Calculated properties

Hf4ZrC5 (space group R-3m), neutral Hf vacancy (site 1 of 2), 30-atom cell by GGA-PBE → average displacement of first-nearest-neighbor atoms away from the defect site 0.123 Å, maximum host-atom displacement Δr_max 0.129 Å
2H-SnS2 (space group P-3m1), sheet, 4 layers by PBE+D3(BJ) → E_vac − E_CBM 5.22 eV; vs expt.: SnS2 (P-3m1): electron affinity 4.24 eV
ordered CrAs0.5Sb0.5(100) slab (space group Pmn21), thickness t = 3.6 Å by GGA-PBEsol → avg. NN distance rNN 2.459 Å, film thickness measured between the outermost atomic centers 3.006 Å, closest atom–atom distance 2.400 Å
A15 V3Ge (space group Pm-3n), In-for-Ge substitution, substitution level 1/8 by GGA-PBEsol → substitution energy 2.10 eV
NiTeSe(11-20) slab (space group P3m1), thickness t = 9.2 Å by r2SCAN+rVV10 → near-Fermi-level density of states (DOS, window half-width ≈ 0.2 eV) 0.442 states/eV per atom
CdSnO3 (cadmium metastannate), (0001) film, thickness ≈ 15 Å, indices referred to the ordered cell, Sr substituted for the outermost Cd by LDA → avg. NN distance rNN 2.084 Å, thickness excluding van der Waals radii 13.88 Å, nearest-neighbour separation between a substitutional atom and the host film 2.278 Å
low cristobalite (silica) by PBE0 → theoretical largest eigenvalue gap in the neighborhood of the Fermi level 8.098 eV, theoretical energy gap between occupied and unoccupied states 8.098 eV; vs expt.: SiO2 (amorphous, fused silica): band gap 9.0 eV (298 K)
ordered Zr0.25Ti0.75O2 (space group C222), neutral vacancy on the O sublattice (site 3 of 3), supercell size: 36 atoms by optB88-vdW (remark: doubtful: the moment doesn't fit the electron count, so bands are partly filled on this k-mesh) → total magnetic moment per cell 1.35 μB, maximum local spin moment 0.305 μB
KNb4O5F (space group P4/mmm), B-for-O substitution (4-fold site), 10% B doping by r²SCAN → unit-cell parameter a 4.171 Å, cell length c 8.481 Å, average distance from the impurity site to the 4 nearest atoms 2.122 Å, relative change in volume per atom 1.765 %
LaTiSi2(100) slab (space group Pmn21), thickness t = 9.3 Å by GGA-PBE → vacuum work function 2.88 eV
ordered Ga0.2Al0.8P0.6As0.4(100) slab (space group Imm2), thickness t = 5.9 Å by PBE0@PBE → theoretical minimum direct band gap 1.862 eV
AlGaN2 (space group R-3m) by GGA-PBEsol → theoretical largest eigenvalue gap in the neighborhood of the Fermi level 2.353 eV, theoretical energy gap between occupied and unoccupied states 2.353 eV
YZnAsO(100) slab (space group P4/nmm), thickness t = 5.9 Å by LDA → ionisation energy 3.57 eV
Li2Zn(11-20) slab (space group R3m), thickness t = 8.5 Å by PBE+D4 → near-Fermi-level density of states (DOS, window half-width ≈ 0.2 eV) 0.464 states/eV per atom
ordered BiSbSe1.5Te0.5S (space group Cm) by PBE+D3(BJ) (remark: doubtful: the gap is so narrow that the bands may be inverted) → electron effective mass 0.28 mₑ
TeSe2 (space group C2) by r2SCAN+D3(BJ) → cell length c 5.330 Å, crystal density 5.476 g/cc, avg. NN distance rNN 2.483 Å, mean bond length at the Se site for 2-fold coordination 2.513 Å, mean bond length at the Te site for 2-fold coordination 2.605 Å
YLuSiGeO7 (space group P1) by r²SCAN (remark: doubtful) → hole effective mass (harmonic mean over directions) 2.689 mₑ
BeBr2 (beryllium bromide) (space group P3121) by GGA-PBE → theoretical largest eigenvalue gap in the neighborhood of the Fermi level 5.013 eV, theoretical energy gap between occupied and unoccupied states 5.013 eV
Cd5HgS5Se (space group P3m1) by RPBE → theoretical largest eigenvalue gap in the neighborhood of the Fermi level 0.671 eV, theoretical energy gap between occupied and unoccupied states 0.671 eV
tetragonal WSi2 (space group I4/mmm), Sn substituting for Si, 1 in 18 by GGA-PBE → near-Fermi-level density of states (DOS, window half-width ≈ 0.4 eV) 0.139 states/eV per atom
WHfMo2S5Se3 (space group Pm) by GFN1-xTB (tight binding) (remark: doubtful: it relaxed to a cell whose proportions differ from the given one's by over 8%) → polycrystalline shear modulus in the Voigt-Reuss-Hill approximation 19.44 GPa, Young's modulus (Voigt–Reuss–Hill average) 51.42 GPa, maximum phonon frequency at Γ (simulation cell) 366.8 1/cm, Voigt-Reuss-Hill Poisson ratio ν_VRH 0.323
ordered Cd0.5Zn0.5Se0.75S0.25 (space group Fmm2) by GGA-PBEsol → mean atomic volume 24.3 A^3/atom
GaAlNAs(11-20) slab (space group R3m), thickness t = 5.4 Å by GGA-PBEsol → surface energy γ 0.58 J/m²
ordered Ge0.5Si0.5O2 (space group P21212) by GGA-PBEsol (remark: doubtful: it includes the strain energy of another functional's geometry) → ΔHf -2.21 eV/atom
ordered Sn0.5Ge0.5O2 (space group Pmn21), neutral vacancy on the Ge sublattice, 24-atom supercell, elemental reference states by GGA-PBEsol → formation energy E_f 11.64 eV
BN (boron nitride) (space group P-6m2), sheet, 4 monolayers by rVV10 (remark: doubtful) → E_vac − E_CBM 1.60 eV; vs expt.: BN (cubic, F-43m): electron affinity -0.3 eV
Pt5NiGe3Si (space group Amm2), As-for-Ge substitution (7-fold site), substitution level 1/9 by PET-MAD-S 1.6 (machine-learned potential) → substitution energy 0.44 eV
Co (cobalt), (001) film, about 12 Å thick, with iron in place of the outermost cobalt by GGA-PBE → avg. NN distance rNN 2.481 Å, thickness excluding van der Waals radii 10.70 Å, nearest-neighbour separation between a substitutional atom and the host film 2.538 Å
CuMnSb (space group I-4m2), neutral vacancy on the Mn sublattice, supercell size: 24 atoms by GGA-PBEsol → average displacement of first-nearest-neighbor atoms away from the defect site -0.033 Å, maximum host-atom displacement Δr_max 0.034 Å
α-NbPd3(100) slab, thickness t = 5.8 Å by GGA-PBEsol → near-Fermi-level density of states (DOS, window half-width ≈ 0.2 eV) 0.983 states/eV per atom
Te (tellurium) (space group Pm-3m), (001)-oriented surface, thickness t = 16.0 Å by GGA-PBEsol → vacuum work function 4.65 eV; vs expt.: Te (P3121): work function 4.7 eV (polycrystal, preferred literature value)
NiAgCu2 (space group P4mm), (110) surface, 7.6 Å film by GGA-PBEsol → surface energy γ 1.65 J/m²